Computed values

r2SCAN+SOC gives a neutral Bi-on-Pd antisite (site 1 of 4) in Hf2Pd9Bi (P4/mmm) (24-atom cell, from the pure elements) (remark: doubtful: it includes the strain energy of another functional's geometry) a formation energy of 2.61 eV.
MACE-MPA-0+D3(BJ) (machine-learned potential) predicts that a neutral Hg-on-Sr antisite in SrHgO2 (R-3m) (28-atom cell, from the pure elements) has a formation energy of 6.24 eV.
DFT (PBEsol) gives a neutral nitrogen monovacancy (VN) in Hf$_4$InN$_2$Zn (P-6m2) (32-atom cell, chemical potentials of the pure elements) a formation energy of 4.67 eV.
r2SCAN meta-GGA predicts that a neutral zinc monovacancy (VZn) (site 1 of 5) in Mg$_3$S$_5$Se$_3$Zn$_5$ (P3m1) (64-atom cell, chemical potentials of the pure elements) (remark: doubtful) has a formation energy of 3.68 eV.